Calculated properties

We ran r²SCAN on CsCl-type MgRh [Pm-3m] and found that its mass density is 7.16 g/cc, its decomposition energy (negative if stable) is -59 meV/atom, its crystal binding energy relative to isolated atoms is 4.04 eV atom⁻¹ and its electronic DOS g(EF) is 0.45 per eV per atom.
When CoNi [R-3m] is calculated with r²SCAN, the mass density is 9.22 g/cc, the decomposition energy (negative if stable) is 40 meV/atom, the crystal binding energy relative to isolated atoms is 4.67 eV atom⁻¹ and the electronic DOS g(EF) is 1.00 per eV per atom.
When rhombohedral Pd4As3Se5 [No. 146] is calculated with r2SCAN+rVV10, the mass density is 7.50 g/cc, the decomposition energy (negative if stable) is 11 meV/atom, the crystal binding energy relative to isolated atoms is 3.74 eV atom⁻¹ and the electronic DOS g(EF) is 0.43 per eV per atom.
We ran r²SCAN on tetragonal MgAs2O4 [No. 135] and found that its mass density is 4.04 g/cc, its decomposition energy (negative if stable) is -29 meV/atom and its crystal binding energy relative to isolated atoms is 4.51 eV atom⁻¹.
We ran r2SCAN+U on NaNiIO6 [P312] and found that its mass density is 4.62 g/cc.
We ran r²SCAN on Cu4FeGe2S7 [C2] and found that its mass density is 4.40 g/cc, its decomposition energy (negative if stable) is 0 meV/atom and its crystal binding energy relative to isolated atoms is 3.93 eV atom⁻¹. Experiment gives it a density of 4.35 g/cm³ (monoclinic, X-ray density).
When chalcopyrite-type CuPN2 is calculated with rev-vdW-DF2, the mass density is 5.26 g/cc and the decomposition energy (negative if stable) is -14 meV/atom.
We ran r²SCAN on tetragonal Pt2CuIn [No. 123] and found that its mass density is 15.32 g/cc, its decomposition energy (negative if stable) is 9 meV/atom, its crystal binding energy relative to isolated atoms is 4.83 eV atom⁻¹ and its electronic DOS g(EF) is 0.27 per eV per atom.
When Fe3Co2 [R-3m] is calculated with r²SCAN, the mass density is 8.27 g/cc, the decomposition energy (negative if stable) is 33 meV/atom, the crystal binding energy relative to isolated atoms is 4.85 eV atom⁻¹ and the electronic DOS g(EF) is 0.42 per eV per atom.
We ran r²SCAN on YHf3N4 [R-3m] and found that its mass density is 11.57 g/cc, its decomposition energy (negative if stable) is 26 meV/atom, its crystal binding energy relative to isolated atoms is 7.22 eV atom⁻¹ and its electronic DOS g(EF) is 0.27 per eV per atom.
When α-B is calculated with r²SCAN, the mass density is 2.48 g/cc, the decomposition energy (negative if stable) is 0 meV/atom and the crystal binding energy relative to isolated atoms is 6.19 eV atom⁻¹. In the lab, B (phase not stated) shows a density of 2.34 g/cm³ (at STP). In the lab, B (rhombohedral, R-3m) shows a cohesive energy of 5.77 eV per atom.
We ran r²SCAN on trigonal Au4In3Pb3 [No. 156] and found that its mass density is 11.57 g/cc, its decomposition energy (negative if stable) is 8 meV/atom, its crystal binding energy relative to isolated atoms is 3.12 eV atom⁻¹ and its electronic DOS g(EF) is 0.35 per eV per atom.